MACE-MPA-0 (machine-learned potential) run on B1 ZnO (110) surface, 10.7 Å thin film finished: E_surf = 1.39 J m⁻²
DFT (PBEsol) run on CoPd in R-3m, (11-20) surface, 6.6 Å film finished: density of states within about 0.2 eV of the Fermi energy = 1.270 states/eV per atom, highest spin moment of any atom = 2.038 μB
DFT-LDA run on half-Heusler ScNiSb, point defect V_Ni[0], pure-element reservoirs, 24-atom supercell (remark: doubtful: it includes the strain energy of another functional's geometry) finished: energy of formation = 1.29 eV
SCAN run on Co2PtPdSi2 in P-4m2, In substituting for Pd, 1 in 4 (remark: doubtful: it includes the strain energy of another functional's geometry) finished: energy of substitution = 1.62 eV